{"formula": "CoCu3Al4", "sg": "P4/mmm", "xc": "r²SCAN", "theoretical band gap [eV]": 0.0}
{"formula": "Li₄Mg₂₄Zn₈Hf₃O₄₀", "sg": "P1", "xc": "r²SCAN", "bulk elastic modulus [GPa]": 158}
{"formula": "Sc₂InN", "sg": "P6₃/mmc", "case": "(10-10) slab", "xc": "r²SCAN", "surface formation energy [J/m²]": 1.2}
{"formula": "CsRbSiTe₃", "sg": "P-1", "xc": "r²SCAN+rVV10", "volume per atom [Å3/atom]": 42}